Computed values

SrZnTeO5 (#15) was studied in r2SCAN, where its nearest neighbours (Te–O) equals 1.91 Å, its nearest neighbours (Zn–O) equals 1.93 Å and its nearest neighbours (Sr–O) equals 2.52 Å.

Within r2SCAN+rVV10, K3TaI2Cl6 (C2/m) is found to have a nearest neighbours (Ta–Cl) of 2.34 Å, a nearest neighbours (K–Cl) of 3.21 Å and a nearest neighbours (K–I) of 3.34 Å.

Within r2SCAN+U, Na5LiNi2(CO3)2(PO4)2 (#6) is found to have a nearest neighbours (C–O) of 1.27 Å, a nearest neighbours (P–O) of 1.53 Å, a nearest neighbours (Li–O) of 2.00 Å, a nearest neighbours (Ni–O) of 2.01 Å and a nearest neighbours (Na–O) of 2.24 Å.

ordered Sr1.5Ca0.5Zn (#99) was studied in r2SCAN, where its nearest neighbours (Ca–Zn) equals 3.20 Å and its nearest neighbours (Sr–Zn) equals 3.33 Å.

LiTlPu2O8 (Cmmm) was studied in r2SCAN, where its nearest neighbours (Pu–O) equals 1.86 Å, its nearest neighbours (Tl–O) equals 2.04 Å and its nearest neighbours (Li–O) equals 2.06 Å.

Within r2SCAN, Rh5ZnAl4 (#123) is found to have a nearest neighbours (Rh–Al) of 2.53 Å and a nearest neighbours (Rh–Zn) of 2.61 Å.

SrMg4Si3 (P4/mmm) was studied in r2SCAN, where its nearest neighbours (Si–Si) equals 2.42 Å, its nearest neighbours (Mg–Si) equals 2.73 Å and its nearest neighbours (Sr–Si) equals 3.41 Å.

V(PO4)(OH) (#15) was studied in r2SCAN+U, where its nearest neighbours (H–O) equals 0.97 Å, its nearest neighbours (P–O) equals 1.53 Å and its nearest neighbours (V–O) equals 1.88 Å.

NaBa4Al2B8O18Cl3 (#102) was studied in r2SCAN, where its nearest neighbours (B–O) equals 1.35 Å, its nearest neighbours (Al–O) equals 1.75 Å, its nearest neighbours (Na–O) equals 2.52 Å, its nearest neighbours (Na–Cl) equals 2.66 Å, its nearest neighbours (Ba–O) equals 2.75 Å and its nearest neighbours (Ba–Cl) equals 3.12 Å.

TlGaP2S7 (#5) was studied in r2SCAN, where its nearest neighbours (P–S) equals 2.01 Å, its nearest neighbours (Ga–S) equals 2.44 Å and its nearest neighbours (Tl–S) equals 3.39 Å.

Y2PdGa6 (#225) was studied in r2SCAN, where its nearest neighbours (Pd–Ga) equals 2.50 Å and its nearest neighbours (Y–Ga) equals 3.11 Å.

Within r2SCAN+U+rVV10, KSr2TiCl8 (P2/m) is found to have a nearest neighbours (Ti–Cl) of 2.42 Å, a nearest neighbours (Sr–Cl) of 2.82 Å and a nearest neighbours (K–Cl) of 2.91 Å.

Within r2SCAN, CaCu2SiS4 (I-42m) is found to have a nearest neighbours (Si–S) of 2.13 Å, a nearest neighbours (Cu–S) of 2.34 Å and a nearest neighbours (Ca–S) of 2.74 Å.

AuInS2 (#4) was studied in r2SCAN+rVV10, where its nearest neighbours (Au–S) equals 2.29 Å and its nearest neighbours (In–S) equals 2.53 Å.

Ra2CuCl6 (#14) was studied in r2SCAN+rVV10, where its nearest neighbours (Cu–Cl) equals 2.29 Å and its nearest neighbours (Ra–Cl) equals 3.18 Å.

ScRh5In4 (#123) was studied in r2SCAN, where its nearest neighbours (Sc–Rh) equals 2.76 Å and its nearest neighbours (Rh–In) equals 2.77 Å.